Computed values

the reaction Al(CH3CH(CH2)CH3)* + H* → Al* + CH3CH(CH3)CH3* on Al/Ni-terminated NiAl(110) was studied in harmonic transition-state theory on optB88-vdW//rev-vdW-DF2 (remark: the same calculation in rev-vdW-DF2 missed its lab check on barriers), where its log10 of the forward reaction rate per site in s⁻¹ at unit coverages and 200 °C equals -5.4, its log10 of the forward reaction rate per site in s⁻¹ at unit coverages and 300 °C equals -2.1, its log10 of the forward reaction rate per site in s⁻¹ at unit coverages and 400 °C equals 0.2 and its log10 of the backward rate constant in site⁻¹ s⁻¹ at 300 °C and unit coverages equals 1.8.

Br atom transfer from adsorbed MoO2Br2 to the Si-terminated (112) surface of tetragonal MoSi2, leaving MoO2Br* was studied in harmonic transition-state theory on r²SCAN+rVV10//rev-vdW-DF2 (remark: the same calculation in rev-vdW-DF2 missed its lab check on barriers), where its log10(k_1/s⁻¹), forward step, T = 200 °C equals 13.0, its log10(k_1/s⁻¹), forward step, T = 300 °C equals 13.1, its log10(k_1/s⁻¹), forward step, T = 400 °C equals 13.1 and its log10 of the reaction probability per incident gas molecule at 300 °C equals 0.0.

the Langmuir–Hinshelwood step cyclo[CCH(O)CH2CHCHCH](a) + O(a) → cyclo[CCH(O)CHCHCHCH](a) + OH(a) over Ru(10-11) was studied in harmonic transition-state theory on optB88-vdW//rev-vdW-DF2 (remark: the same calculation in rev-vdW-DF2 missed its lab check on barriers; a much lower path may exist), where its log10 of the forward reaction rate per site in s⁻¹ at unit coverages and 200 °C equals -2.8, its log10 of the forward reaction rate per site in s⁻¹ at unit coverages and 300 °C equals 0.1, its log10 of the forward reaction rate per site in s⁻¹ at unit coverages and 400 °C equals 2.1 and its log10 of the backward rate constant in site⁻¹ s⁻¹ at 300 °C and unit coverages equals 0.9.

the reaction Rh(CH3)Cl2* + H* → RhCl2* + CH4* on the Rh(111) surface was studied in harmonic transition-state theory on RPBE//rev-vdW-DF2, where its log10 of the forward reaction rate per site in s⁻¹ at unit coverages and 200 °C equals 8.5, its log10 of the forward reaction rate per site in s⁻¹ at unit coverages and 300 °C equals 9.2, its log10 of the forward reaction rate per site in s⁻¹ at unit coverages and 400 °C equals 9.8 and its log10 of the backward rate constant in site⁻¹ s⁻¹ at 300 °C and unit coverages equals 3.8.

*OSiO → *SiO + *O on Al3Ti(110) (Al-terminated) was studied in harmonic transition-state theory on r²SCAN+rVV10//rev-vdW-DF2 (remark: the same calculation in rev-vdW-DF2 missed its lab check on barriers; the surface itself rearranges), where its log10(k_1/s⁻¹), forward step, T = 200 °C equals 9.2, its log10(k_1/s⁻¹), forward step, T = 300 °C equals 9.9 and its log10(k_1/s⁻¹), forward step, T = 400 °C equals 10.5.

Within harmonic transition-state theory on RPBE//rev-vdW-DF2, CCHCHCC* → CHCHC* + C2* on Al-terminated RuAl(100) is found to have a log10(k_1/s⁻¹), forward step, T = 200 °C of 3.0, a log10(k_1/s⁻¹), forward step, T = 300 °C of 4.9, a log10(k_1/s⁻¹), forward step, T = 400 °C of 6.2 and a log10 of the backward rate constant in site⁻¹ s⁻¹ at 300 °C and unit coverages of 7.6.

Within harmonic transition-state theory on rev-vdW-DF2, decomposition of surface-bound Ta(CH2) to Ta* and CH2* on Si-terminated TaSi2 (10-12) (remark: this method missed its lab check on barriers; the barrier may be too low, as DFT didn't follow the whole path) is found to have a log10(k_1/s⁻¹), forward step, T = 200 °C of 2.0, a log10(k_1/s⁻¹), forward step, T = 300 °C of 3.9 and a log10(k_1/s⁻¹), forward step, T = 400 °C of 5.3.

the reaction SiH* → H* + Si* on Sc/Si-terminated ScSi(010) (axes c < a < b) was studied in harmonic transition-state theory on optB88-vdW//rev-vdW-DF2 (remark: the same calculation in rev-vdW-DF2 missed its lab check on barriers; the program warned about an electronic state), where its log10(k_1/s⁻¹), forward step, T = 200 °C equals 8.9, its log10(k_1/s⁻¹), forward step, T = 300 °C equals 9.6, its log10(k_1/s⁻¹), forward step, T = 400 °C equals 10.1 and its log10 of the backward rate constant in site⁻¹ s⁻¹ at 300 °C and unit coverages equals 7.7.

Within harmonic transition-state theory on RPBE//rev-vdW-DF2, Si(CH3)3* → Si(CH3)2* + CH3* on W(110) is found to have a log10(k_1/s⁻¹), forward step, T = 200 °C of 8.0, a log10(k_1/s⁻¹), forward step, T = 300 °C of 8.9, a log10(k_1/s⁻¹), forward step, T = 400 °C of 9.5 and a log10 of the backward rate constant in site⁻¹ s⁻¹ at 300 °C and unit coverages of 4.1.

Within harmonic transition-state theory on r²SCAN+rVV10//rev-vdW-DF2, the reaction Zn(C2H5)(hfac)* → Zn(hfac)* + C2H5* on Cu(111) (hfac: hexafluoroacetylacetonate) (remark: the same calculation in rev-vdW-DF2 missed its lab check on barriers) is found to have a log10(k_1/s⁻¹), forward step, T = 200 °C of 9.5, a log10(k_1/s⁻¹), forward step, T = 300 °C of 9.9, a log10(k_1/s⁻¹), forward step, T = 400 °C of 10.2, a log10 of the backward rate constant in site⁻¹ s⁻¹ at 300 °C and unit coverages of 10.3 and a log10 of the reaction probability per incident gas molecule at 300 °C of 0.0.

Ta(CH3)2* → Ta(CH3)* + CH3* on Al-terminated Al3Ta(110) was studied in harmonic transition-state theory on RPBE//rev-vdW-DF2 (remark: the saddle has no imaginary mode on a rigid slab), where its log10(k_1/s⁻¹), forward step, T = 200 °C equals 3.5, its log10(k_1/s⁻¹), forward step, T = 300 °C equals 5.1, its log10(k_1/s⁻¹), forward step, T = 400 °C equals 6.2 and its log10 of the backward rate constant in site⁻¹ s⁻¹ at 300 °C and unit coverages equals 8.7.

the reaction SiF2I2* → SiF2I* + I* on Ru/Si-terminated CsCl-type RuSi(110) was studied in harmonic transition-state theory on r²SCAN+rVV10//rev-vdW-DF2 (remark: the same calculation in rev-vdW-DF2 missed its lab check on barriers; an adsorbed state has a lower form, perhaps behind a barrier; it probably has a faster way to split), where its log10(k_1/s⁻¹), forward step, T = 200 °C equals 8.7, its log10(k_1/s⁻¹), forward step, T = 300 °C equals 9.5 and its log10(k_1/s⁻¹), forward step, T = 400 °C equals 10.1.

the loss of one Cl atom from adsorbed SiCl4 to the Co/Si-terminated CoSi(100) surface, leaving SiCl3* and Cl* was studied in harmonic transition-state theory on RPBE//rev-vdW-DF2 (remark: the reactant is unbound in this method, so this means little), where its log10(k_1/s⁻¹), forward step, T = 200 °C equals 4.1, its log10(k_1/s⁻¹), forward step, T = 300 °C equals 5.6 and its log10(k_1/s⁻¹), forward step, T = 400 °C equals 6.6.

Within harmonic transition-state theory on RPBE//rev-vdW-DF2, the reaction Ir(CH2CHCHCH2)(Cp)* + O* → Ir(cyclo[CCHCHCHCH])(CH2CHCHCH2)* + OH* on Ir(111) (remark: a lower path, on which other bonds change too, may exist) is found to have a log10 of the forward reaction rate per site in s⁻¹ at unit coverages and 200 °C of 6.6, a log10 of the forward reaction rate per site in s⁻¹ at unit coverages and 300 °C of 7.9, a log10 of the forward reaction rate per site in s⁻¹ at unit coverages and 400 °C of 8.7 and a log10 of the backward rate constant in site⁻¹ s⁻¹ at 300 °C and unit coverages of -4.7.

Within harmonic transition-state theory on r²SCAN+rVV10//rev-vdW-DF2, HN(CH3)2 ligand loss from Mo(HN(CH3)2)(NH)* to give Mo(NH)* and HN(CH3)2* on the Mo/N-terminated β-Mo2N(001) surface (remark: the same calculation in rev-vdW-DF2 missed its lab check on barriers) is found to have a log10(k_1/s⁻¹), forward step, T = 200 °C of 0.8, a log10(k_1/s⁻¹), forward step, T = 300 °C of 2.9 and a log10(k_1/s⁻¹), forward step, T = 400 °C of 4.4.

Within harmonic transition-state theory on rev-vdW-DF2, HCN(a) → CN(a) + H(a) on the Co(0001) facet (remark: this method missed its lab check on barriers) is found to have a log10(k_1/s⁻¹), forward step, T = 200 °C of 5.0, a log10(k_1/s⁻¹), forward step, T = 300 °C of 6.6, a log10(k_1/s⁻¹), forward step, T = 400 °C of 7.7, a log10 of the backward rate constant in site⁻¹ s⁻¹ at 300 °C and unit coverages of 5.9 and a log10 of the reaction probability per incident gas molecule at 300 °C of 0.0.